Fr3As in P6_3/mmc, hexagonal, (0001)-oriented surface, 5.7 Å film; r²SCAN; ionization energy: 1.76 eV
In2Ga4Te5Se, neutral Ga on the In site (next to 1 Ga, 2 Se and 1 Te) in a sheet, 36-atom cell; LDA (remark: doubtful); ionization energy: 5.31 eV
SrAu2SnS4 in I222, orthorhombic, (010)-oriented surface, 11.4 Å film; GGA-PBEsol; ionization energy: 5.35 eV
K2NaCrH6 in Fm-3m, (110) surface, 5.7 Å film; r²SCAN; ionization energy: 4.40 eV
Cs2UO4 in I4/mmm, (100) surface, 8.7 Å film; r²SCAN; ionization energy: 3.67 eV
NbAsO5 in P4/n, tetragonal, (100)-oriented surface, 16.5 Å film; r²SCAN+D3(BJ)-ATM+SOC; ionization energy: 8.03 eV
orthorhombic ZnGeN2 in Pna21, (010) surface, 6.4 Å film; GGA-PBEsol; ionization energy: 6.03 eV
At2Br in C2, sheet, 4 layers; rVV10; ionization energy: 5.96 eV
WMoSi2C4 in P3m1, trigonal, (11-20)-oriented surface, 7.7 Å film; r²SCAN; ionization energy: 4.83 eV
LiMgInO3 in Imm2, orthorhombic, (010)-oriented surface, 10.7 Å film; HSEsol; ionization energy: 6.33 eV
GaAlSb2 in I-42d, (110) surface, 13.0 Å film; HSE06; ionization energy: 5.05 eV
MgCd2Zn3S6 in P31m, trigonal, (10-10)-oriented surface, 11.7 Å film; GGA-PBEsol; ionization energy: 6.18 eV